DFT results

Task: estimate the HSE06 hybrid DFT result for C2 Ta1 Ti3 Tl2 (P3m1).
Answer: incompressibility 156 GPa

Task: estimate the HISS result for Cu2 Fe1 Pd8 (C2/m).
Answer: theoretical bandgap energy 0.00 eV

Task: estimate the rVV10 result for Si2H8N2 (P21/c).
Answer: electron band mass 0.64 m_0

Q: What does mTASK give for Al8 Cu1 (I4/mmm)?
A: The theoretical bandgap energy is 0.00 eV.

Task: estimate the GGA-PBEsol result for ordered Ta1.25Nb0.75MnIn (I4mm) (at 5 GPa).
Answer: D(E) averaged from about 0.4 eV below to about 0.4 eV above E_F 0.705 states/eV per atom

Q: What does GGA-PBEsol give for In1 La1 Te3 Zn1 (Cmcm)?
A: The mean atomic volume is 31.9 Å³ per atom.

Q: What does r2SCAN meta-GGA give for La4 Pd1 Pt3 Si4 (C2) (-1% biaxial strain in the (001) plane)?
A: The mean atomic volume is 22.1 Å³ per atom.

Q: What does DFT-LDA give for phosphorus (Pm-3m)?
A: The D(E) averaged from about 0.2 eV below to about 0.2 eV above E_F is 0.311 states/eV per atom and the mean Fermi speed is 15.78 10⁵ m/s.

Task: estimate the PBEsol+DMFT result for Fe7 Ta1 Zr1 (Cm).
Answer: max. long-lived d moment (PM state) 1.282 μB, maximum instantaneous local moment of a d shell 2.129 μB and effective mass enhancement 2.415

Task: estimate the rVV10 result for Ti2PtTe6 (C2/m) (at 6 GPa).
Answer: theoretical bandgap energy 0.00 eV

Q: What does WC give for Ca1 In2 (R-3m)?
A: The D(E) averaged from about 0.2 eV below to about 0.2 eV above E_F is 0.439 states/eV per atom and the mean Fermi speed is 7.489 10⁵ m/s.

Q: What does r2SCAN0 give for Cu1 Hf1 Li1 S4 Zn1 (P222)?
A: The theoretical bandgap energy is 3.44 eV.

Task: estimate the rVV10 result for Au3 In3 Ni4 (P2/m).
Answer: D(E) averaged from about 0.2 eV below to about 0.2 eV above E_F 0.543 states/eV per atom

Q: What does r2SCAN meta-GGA give for Ag1 Al1 Ge1 S4 (I-4)?
A: The transverse sound velocity v_t of the polycrystalline aggregate is 2.308 km s⁻¹ and the Θ_D (elastic) is 271.4 K.

Q: What does r2SCAN meta-GGA give for C1 Cd1 Cl1 K1 O3 (P-6m2)?
A: The theoretical bandgap energy is 2.14 eV.

Q: What does r2SCAN+rVV10 give for C32H34N2O2S2 (P-1) (at 4.5 GPa) (remark: doubtful)?
A: The hole eff. mass (directional harmonic avg.) is 4.822 m_0.

Task: estimate the AM05 result for Pd1 Pt1 Sb2 Yb2 (P-4m2) (remark: doubtful: it includes the strain energy of another functional's geometry).
Answer: E_f -0.94 eV atom⁻¹

Task: estimate the DFT-LDA result for ordered In0.2Al0.8Sb0.4As0.6 (I-4m2).
Answer: elastic stiffness c33 94.61 GPa, elastic stiffness c44 44.71 GPa, VRH Poisson's ratio 0.266, calculated Vickers hardness (empirical relation) 5.293 GPa, longitudinal wave velocity of the polycrystalline aggregate 4.961 km s⁻¹ and transverse sound velocity v_t of the polycrystalline aggregate 2.801 km s⁻¹

Task: estimate the MACE-MPA-0 (machine-learned potential) result for Au1 Ti1 Zn2 (P4/mmm).
Answer: arithmetic mean of the Voigt and Reuss shear moduli 46.01 GPa, VRH-averaged elastic modulus E 122.2 GPa, elastic stiffness c11 152.8 GPa, elastic stiffness c12 102.0 GPa, elastic stiffness c13 100.0 GPa and elastic stiffness c33 154.0 GPa

Q: What does SOGGA11 give for Ga2 N4 Sn1 Zn1 (Pm)?
A: The mean atomic volume is 12.4 Å³ per atom.

Task: estimate the WC result for O6 Sr2 Ta1 Zr1 (Fm-3m).
Answer: theoretical bandgap energy 0.00 eV

Q: What does DFT-LDA give for Ca2 I1 P1 (P3m1) (remark: without LO-TO splitting)?
A: The highest Γ-point phonon frequency is 267 cm⁻¹.

Task: estimate the r2SCAN meta-GGA result for cesium zinc trifluoride (Pm-3m).
Answer: E_f -2.75 eV atom⁻¹

Task: estimate the GGA-PBEsol result for KNaBeGeCl6 (R3) (+1% biaxial strain in the (0001) plane) (remark: doubtful).
Answer: hole eff. mass (directional harmonic avg.) 4.072 m_0